Calculated properties

MoSeTe (P63mc, #186) by rev-vdW-DF2 => frequency of the lowest Γ-point optical mode (negative values denote imaginary frequencies) 26.56 cm-1
GaIn3Se4 (Pm, #6) by MACE-MPA-0+D3(BJ) (machine-learned potential) => frequency of the lowest Γ-point optical mode (negative values denote imaginary frequencies) 18.05 cm-1
HfN3NbTi (Imm2, #44) by MACE-MPA-0 (machine-learned potential) => frequency of the lowest Γ-point optical mode (negative values denote imaginary frequencies) 71.16 cm-1
ClCu2I (Pmc21, #26) by PBE => frequency of the lowest Γ-point optical mode (negative values denote imaginary frequencies) 29.33 cm-1
InN2Sc (R-3m, #166) by PET-MAD-S 1.6 (machine-learned potential) => frequency of the lowest Γ-point optical mode (negative values denote imaginary frequencies) 155.7 cm-1
MoN2W (P3m1, #156) by r2SCAN => frequency of the lowest Γ-point optical mode (negative values denote imaginary frequencies) 99.13 cm-1
InAuNiSn (P3m1) by PBEsol => frequency of the lowest Γ-point optical mode (negative values denote imaginary frequencies) 101.8 cm-1
CoCu (P2/m, #10) by MEAM (force field) => frequency of the lowest Γ-point optical mode (negative values denote imaginary frequencies) 91.98 cm-1
TaW2Si6 (C2/m) by PET-OMat-S (machine-learned potential) => frequency of the lowest Γ-point optical mode (negative values denote imaginary frequencies) 124.5 cm-1
GePdPtSi (Pmn21, #31) by PET-MAD-S 1.6 (machine-learned potential) => frequency of the lowest Γ-point optical mode (negative values denote imaginary frequencies) 57.39 cm-1
B2NP (R3m, #160) by SevenNet-0 (machine-learned potential) => frequency of the lowest Γ-point optical mode (negative values denote imaginary frequencies) 264.8 cm-1
BrPZn2 (P3m1, #156) by PBE+D3(BJ) => frequency of the lowest Γ-point optical mode (negative values denote imaginary frequencies) 50.84 cm-1
Ti2SiGe (C2/m) by PBE => frequency of the lowest Γ-point optical mode (negative values denote imaginary frequencies) 90.00 cm-1
RuTa2W (P4/mmm, #123) by PBEsol => frequency of the lowest Γ-point optical mode (negative values denote imaginary frequencies) 100.7 cm-1
Al2CTe (R3m) by PET-MAD-S 1.6 (machine-learned potential) => frequency of the lowest Γ-point optical mode (negative values denote imaginary frequencies) 117.7 cm-1
Ni3Pd2 (C2/m, #12) by MACE-MPA-0 (machine-learned potential) => frequency of the lowest Γ-point optical mode (negative values denote imaginary frequencies) 103.9 cm-1
Cd3F2Br4 (I4/mmm) by LDA => frequency of the lowest Γ-point optical mode (negative values denote imaginary frequencies) -50.74 cm-1
CuInSe2 (P3m1) by PET-MAD-S 1.6 (machine-learned potential) => frequency of the lowest Γ-point optical mode (negative values denote imaginary frequencies) 33.11 cm-1
As2PbSi (R3m, #160) by PBE+D3(BJ) => frequency of the lowest Γ-point optical mode (negative values denote imaginary frequencies) 29.98 cm-1
Ca3O4Sr (C2/m, #12) by MACE-MPA-0+D3(BJ) (machine-learned potential) => frequency of the lowest Γ-point optical mode (negative values denote imaginary frequencies) 139.6 cm-1
NbRu2Ta (P4/mmm, #123) by PBE => frequency of the lowest Γ-point optical mode (negative values denote imaginary frequencies) 108.2 cm-1
ClNTi2 (P-3m1, #164) by PBEsol => frequency of the lowest Γ-point optical mode (negative values denote imaginary frequencies) 101.1 cm-1
BiS3Sb3Te3 (Cm, #8) by PET-MAD-S 1.6+D3(BJ) (machine-learned potential) => frequency of the lowest Γ-point optical mode (negative values denote imaginary frequencies) 22.31 cm-1
HfN2Zr (P4/mmm, #123) by PET-OMAD-S (machine-learned potential) => frequency of the lowest Γ-point optical mode (negative values denote imaginary frequencies) 172.0 cm-1